Compound, Space group, Case, Theory, Result
Cu₃GeLa₂, "Fmmm, #69", "neutral Cu vacancy (site 2 of 2), calculated in a cell of 36 atoms", PBEsol, electronic DOS in a window of about ±0.4 eV centered on the Fermi energy 0.710 states/eV per atom
Ag₇Rh, "Fm3̄m, #225", -, rev-vdW-DF2, electronic DOS in a window of about ±0.4 eV centered on the Fermi energy 0.453 states/eV per atom
CoPSc, "Pnma, #62", "neutral Co vacancy, calculated in a cell of 24 atoms", r²SCAN, electronic DOS in a window of about ±0.4 eV centered on the Fermi energy 0.430 states/eV per atom; spin polarization near the Fermi level -17.01 %; net magnetic moment of the simulation cell (spin only) 5.249 μ_B; maximum spin magnetic moment on a single atom 0.973 μ_B
MoNbSe₆W, "Cm, #8", -, rev-vdW-DF2, electronic DOS in a window of about ±0.4 eV centered on the Fermi energy 0.387 states/eV per atom
CaLaGaSi, Amm2, "Sn substituting for Si, 1 in 7", r²SCAN, electronic DOS in a window of about ±0.4 eV centered on the Fermi energy 0.460 states/eV per atom
Ge₂Nb₂Ta, "P4/mbm, #127", -, HSE06, electronic DOS in a window of about ±0.4 eV centered on the Fermi energy 0.422 states/eV per atom
AuPdTi₆, "Pm3̄, #200", "neutral Ti vacancy, calculated in a cell of 32 atoms", PBEsol, electronic DOS in a window of about ±0.4 eV centered on the Fermi energy 1.252 states/eV per atom
CaCuO₂, "P4/mmm, #123", "W-on-Ca substitution, dopant: W, 25%", rev-vdW-DF2, electronic DOS in a window of about ±0.4 eV centered on the Fermi energy 0.418 states/eV per atom